Computed values

fragmentation of adsorbed SiH2I2 into adsorbed SiHI2 and one hydrogen adatom on the Si-terminated (111) face of C54 TiSi2 precovered with iodine at an areal density of 5.9 atoms/nm², 1.36 nm² of surface per periodic cell | harmonic transition-state theory on RPBE//rev-vdW-DF2 (remark: the surface itself rearranges; the layer rearranges into a higher form than its reference, and a lower one may exist; the layer has a lower arrangement that the search missed; only an estimate, as no saddle converged) | log10 of the backward rate constant in site⁻¹ s⁻¹ at 300 °C and unit coverages: 4.4
the reaction Ru(C2H5)Cp(CO)2* → Ru(C2H5)Cp(CO)* + CO* on Ru(10-15) | harmonic transition-state theory on optB88-vdW//rev-vdW-DF2 (remark: the same calculation in rev-vdW-DF2 missed its lab check on barriers; an adsorbate's ring lies on the surface, and has nearly left its metal) | log10 of the backward rate constant in site⁻¹ s⁻¹ at 300 °C and unit coverages: -4.6
reaction Ti(CH3CH(CH3)O)(NH3)* → Ti(CH3CH(CH3)OH)(NH2)* on N/Ti-terminated TiN(100) | harmonic transition-state theory on RPBE//rev-vdW-DF2 | log₁₀ of the backward rate constant kb (s⁻¹) at 300 °C: 10.4
reaction Ru(dmbd)* → Ru(CH3C(CH)C(CH2)CH3)* + H* on Ru/Si-terminated CsCl-type RuSi(110) precovered with 14.4 Si per nm², 0.97 nm² cell, dmbd: 2,3-dimethylbutadiene | harmonic transition-state theory on optB88-vdW//rev-vdW-DF2 (remark: the same calculation in rev-vdW-DF2 missed its lab check on clean surfaces' barriers; the surface itself rearranges; an adsorbed state may be short-lived; the barrier may be too high, as the path starts above the reactants' lowest state; the layer rearranges into a higher form than its reference, and a lower one may exist; the barrier may be too low, as DFT didn't follow the whole path) | log10 of the backward rate constant in site⁻¹ s⁻¹ at 300 °C and unit coverages: -1.1
reaction Si3H8* → SiH3SiH2* + SiH3* on Ni-terminated δ-Ni2Si(100) (axes b < a < c) precovered with 5.7 CO per nm², 1.05 nm² of surface per periodic cell | harmonic transition-state theory on optB88-vdW//rev-vdW-DF2 (remark: the same calculation in rev-vdW-DF2 missed its lab check on clean surfaces' barriers; the layer rearranges into a higher form than its reference, and a lower one may exist; the barrier may be too high, as the path starts above the reactants' lowest state) | log10 of the backward rate constant in site⁻¹ s⁻¹ at 300 °C and unit coverages: -6.8
decomposition of surface-bound O3 to surface-bound O2 and O on Ir(111) with 7.8 coadsorbed CO per nm², 1.03 nm² of surface per periodic cell | harmonic transition-state theory on rev-vdW-DF2 (remark: this method missed its lab check on clean surfaces' barriers; the layer rearranges into a higher form than its reference, and a lower one may exist; no saddle, as the path falls straight to the products) | log10 of the backward rate constant in site⁻¹ s⁻¹ at 300 °C and unit coverages: -4.4 | log10 γ (reaction probability per gas-phase collision with the surface, no blocking by the layer, 300 °C): 0.0
reaction Ni(tmeda)(C2H5)Cl* + H* → Ni(tmeda)Cl* + C2H6* on Al-terminated Ni2Al3(10-11), tmeda: tetramethylethylenediamine | harmonic transition-state theory on r2SCAN+rVV10//rev-vdW-DF2 (remark: the same calculation in rev-vdW-DF2 missed its lab check on barriers) | log10 of the backward rate constant in site⁻¹ s⁻¹ at 300 °C and unit coverages: -11.5
reaction of adsorbed Al(CH3)3 with adsorbed MoO2I2 to form adsorbed Al(CH3)3I and MoO2I on Mo(111) | harmonic transition-state theory on RPBE//rev-vdW-DF2 (remark: a pose with a barely broken bond is lower; the barrier may be far too high, as the path may not begin at the reactant's lowest pose; only an estimate, as no saddle converged; further bonds break past the saddle) | log10 of the backward rate constant in site⁻¹ s⁻¹ at 300 °C and unit coverages: -1.0
reaction RhO(EtCp)* → RhO* + (EtCp)* on Rh(211) | harmonic transition-state theory on rev-vdW-DF2 (remark: this method missed its lab check on barriers) | log10 of the backward rate constant in site⁻¹ s⁻¹ at 300 °C and unit coverages: 9.2
reaction AlH(CH3)2* → Al(CH3)2* + H* on Al-terminated θ-CuAl2(001) precovered with 2.2 dmap per nm², 1.83 nm² cell, dmap: 1-dimethylamino-2-propoxide | harmonic transition-state theory on RPBE//rev-vdW-DF2 (remark: the surface itself rearranges) | log10 of the backward rate constant in site⁻¹ s⁻¹ at 300 °C and unit coverages: 13.1 | log10 γ (reaction probability per gas-phase collision with the surface, no blocking by the layer, 300 °C): -7.2
the reaction RhCp(CO)2* → Rh(cyclo[CCHCHCHCH])(CO)2* + H* on Si-terminated MnP-type RhSi(011) (axes b < a < c) | harmonic transition-state theory on RPBE//rev-vdW-DF2 (remark: an adsorbate's ring lies on the surface, and has nearly left its metal) | log10 of the backward rate constant in site⁻¹ s⁻¹ at 300 °C and unit coverages: -1.5
the reaction Ni(acac)2* + H* → Ni(acac)* + Hacac* on Ni/Si-terminated NiSi(010) (axes b < a < c), Hacac: acetylacetone (enol), acac: acetylacetonate | harmonic transition-state theory on RPBE//rev-vdW-DF2 (remark: the surface itself rearranges; may include a sideways shift of the top layer, which this method favours; only an estimate, as no saddle converged) | log10 of the backward rate constant in site⁻¹ s⁻¹ at 300 °C and unit coverages: 11.6
loss of one I ligand (Al(Me-amd)I2* → Al(Me-amd)I* + I*) on the Al/Ir-terminated IrAl(110) slab, Me-amd: N,N'-dimethylacetamidinate | harmonic transition-state theory on rev-vdW-DF2 (remark: this method missed its lab check on barriers; the barrier may be too low, as DFT didn't follow the whole path) | log10 of the backward rate constant in site⁻¹ s⁻¹ at 300 °C and unit coverages: 3.7 | log₁₀ of the surface reaction probability per collision from the gas phase at 300 °C: 0.0
the reaction Ru(C2H5)Cl(CO)3* → RuCl(CO)3* + C2H5* on Al/Ru-terminated RuAl(110) | harmonic transition-state theory on RPBE//rev-vdW-DF2 | log10 of the backward rate constant in site⁻¹ s⁻¹ at 300 °C and unit coverages: -1.2
elementary step SiHI2* → SiI2* + H* on the Si termination of Mo3Si(110) at 14.8 nm⁻² N precoverage, 1.35 nm² of surface per periodic cell | harmonic transition-state theory on optB88-vdW//rev-vdW-DF2 (remark: the same calculation in rev-vdW-DF2 missed its lab check on clean surfaces' barriers; the surface itself rearranges; the layer rearranges into a lower form than its reference; the layer has a lower arrangement that the search missed; counts from the reactant's rearranged layer; the top may be too high, as its layer is in a higher form than the reactant's; may include a further rebuilding of the surface; the products may have a lower form, or attract) | log10 of the backward rate constant in site⁻¹ s⁻¹ at 300 °C and unit coverages: 13.1
the reaction Al(CH3)3* → Al(CH3)2* + CH3* on Al-terminated Al3Ta(110) precovered with 8.6 CH3O per nm², 1.4 nm² cell | harmonic transition-state theory on r2SCAN+rVV10//rev-vdW-DF2 (remark: the same calculation in rev-vdW-DF2 missed its lab check on clean surfaces' barriers; the surface itself rearranges; the layer rearranges into a higher form than its reference, and a lower one may exist; an adsorbed state may be short-lived; the layer has a lower arrangement that the search missed; the saddle has no imaginary mode on a rigid slab; getting through the layer probably has a higher barrier) | log10 of the backward rate constant in site⁻¹ s⁻¹ at 300 °C and unit coverages: -3.6
AlI2* + NiCl2* → AlClI2* + NiCl* on NiAl(100) (Al termination) | harmonic transition-state theory on RPBE//rev-vdW-DF2 (remark: a lower minimum than the products' lies just after the saddle) | log10 of the backward rate constant in site⁻¹ s⁻¹ at 300 °C and unit coverages: 5.7
reaction ScCp3* → ScCp2* + (Cp)* on Sc/Si-terminated ScSi(010) (axes c < a < b) | harmonic transition-state theory on r2SCAN+rVV10//rev-vdW-DF2 (remark: the same calculation in rev-vdW-DF2 missed its lab check on barriers; only an estimate, as no saddle converged) | log10 of the backward rate constant in site⁻¹ s⁻¹ at 300 °C and unit coverages: 2.6 | log₁₀ of the surface reaction probability per collision from the gas phase at 300 °C: 0.0
Cl loss from adsorbed SiHCl3 to give SiHCl2* and Cl* on the Co/Si termination of CoSi(100) after preadsorption of 3.4 CO/nm², 1.17 nm² of surface per periodic cell | harmonic transition-state theory on rev-vdW-DF2 (remark: this method missed its lab check on clean surfaces' barriers; only an estimate, as no saddle converged) | log10 of the backward rate constant in site⁻¹ s⁻¹ at 300 °C and unit coverages: 6.5 | log10 γ (reaction probability per gas-phase collision with the surface, no blocking by the layer, 300 °C): 0.0
reaction Rh(acac)3* → Rh(CH3C(O)CC(CH3)O)(acac)2* + H* on Al/Rh-terminated RhAl(110), acac: acetylacetonate | harmonic transition-state theory on optB88-vdW//rev-vdW-DF2 (remark: the same calculation in rev-vdW-DF2 missed its lab check on barriers; the surface itself rearranges; close to its periodic image, so may depend on the cell's size; the barrier may be far too high, as the path may not begin at the reactant's lowest pose) | log10 of the backward rate constant in site⁻¹ s⁻¹ at 300 °C and unit coverages: -16.0
the reaction SiH3Cl* → SiH2Cl* + H* on Si-terminated tetragonal MoSi2(112) precovered with 16.9 F per nm², 1.24 nm² cell | harmonic transition-state theory on r2SCAN+rVV10//rev-vdW-DF2 (remark: the same calculation in rev-vdW-DF2 missed its lab check on clean surfaces' barriers; the surface itself rearranges; the layer rearranges into a higher form than its reference, and a lower one may exist; the layer has a lower arrangement that the search missed; may include a further rebuilding of the surface) | log10 of the backward rate constant in site⁻¹ s⁻¹ at 300 °C and unit coverages: 6.6
reaction Zr(C2H5)CpCl2* → ZrCpCl2* + C2H5* on Al-terminated D023-ZrAl3(110) | harmonic transition-state theory on r2SCAN+rVV10//rev-vdW-DF2 (remark: the same calculation in rev-vdW-DF2 missed its lab check on barriers) | log10 of the backward rate constant in site⁻¹ s⁻¹ at 300 °C and unit coverages: 6.9